With r²SCAN, we obtain for rhombohedral Cr$_6$YS$_8$ (space group R$\bar{3}$) an average net Bader charge per Y atom of 2.10 e, an average net Bader charge per Cr atom of 1.13 e and an average net Bader charge per S atom of -1.11 e.

With HSE06, we obtain for hexagonal ZrS$_2$ (space group P6$_3$mc) a calculated band gap of 1.78 eV. Measurements on ZrS2 (phase not stated) find a band gap of 1.68 eV (single crystal, 298 K, indirect, E perpendicular to c, optical transmission).

With r2SCAN+rVV10, we obtain for orthorhombic C$_6$H$_2$Cl$_2$INO$_2$ (space group Pnma) a calculated E$_g$ (direct) of 2.38 eV and a bandgap calculated with spin–orbit coupling (SOC) of 2.31 eV.

With r²SCAN, we obtain for zeta-V$_4$C$_3$ a real permittivity ε′ at 633 nm of -1.2 and an imaginary part of the dielectric constant at a wavelength of 633 nm of 25.

With r²SCAN, we obtain for 237Np Mössbauer spectroscopy of cubic Np$_3$SrRb$_4$O$_{12}$ (space group Im$\bar{3}$m) a Np Mössbauer shift δ (w.r.t. NpAl$_2$) of -58 mm/s.

Calculations on In2Sn3F8 (space group C2/c) with r2SCAN+rVV10 yield an In 5s orbital occupancy per atom of 1.8, a centre of gravity of the occupied In 5s states with respect to the top of the valence band of -1.44 eV, an In 5p orbital occupancy per atom of 0.6, a centre of gravity of the occupied In 5p states with respect to the top of the valence band of -3.17 eV, a Sn 5s orbital occupancy per atom of 1.6 and a centre of gravity of the occupied Sn 5s states with respect to the top of the valence band of -4.00 eV.

Calculations on Ag2SnSe3 (space group Fdd2) with r2SCAN+rVV10 yield an effective mass of electrons of 0.15 m_0.

Calculations on CrHfTe4 (space group P2/m) with r2SCAN+rVV10 yield a Fermi-level DOS including spin-orbit effects of 0.33 per eV per atom.

Calculations on orthorhombic AlMgRbS$_3$ (space group Cmcm) with r²SCAN yield a r²SCAN energy gap without spin-orbit interaction of 3.55 eV.

Calculations on trigonal Al$_2$Cu$_3$PdZr$_2$ (space group P3m1) with r²SCAN yield a calculated band gap of 0.00 eV.

Calculations on cubic GaRhCoTa (space group F$\bar{4}$3m) with r²SCAN yield a site-resolved magnetic moment (Ta) of 0.06 Bohr magnetons, a site-resolved magnetic moment (Co) of 1.64 Bohr magnetons and a site-resolved magnetic moment (Rh) of 0.33 Bohr magnetons.

With r²SCAN, we obtain for monoclinic Li$_3$BN$_2$ a B 2p orbital occupancy per atom of 1.6, a centre of gravity of the occupied B 2p states with respect to the top of the valence band of -3.31 eV, a N 2p orbital occupancy per atom of 4.5 and a centre of gravity of the occupied N 2p states with respect to the top of the valence band of -2.37 eV.

With r2SCAN+U+rVV10, we obtain for rhombohedral VTl$_3$Na$_3$I$_8$ (space group R$\bar{3}$m) a cell volume per atom of 38.4 Å³ per atom.

Calculations on Sr5Ga2N4 (space group Cmce) with r²SCAN yield an average net Bader charge per Sr atom of 1.38 e, an average net Bader charge per Ga atom of 0.39 e and an average net Bader charge per N atom of -1.84 e.

With r2SCAN+rVV10, we obtain for hexagonal GdHCl$_2$ (space group P6$_3$/mmc) a cell volume per atom of 20.0 Å³ per atom.

With r2SCAN+SOC, we obtain for C6H22N4O16P4Zn4 (space group P-1) a r2SCAN gap with SOC of 5.02 eV.